DFT results

Crystal	Space group	Theory	Magnetic moment [μB/atom]
Sr2Ba2NaSiS4	P2	r2SCAN	0.0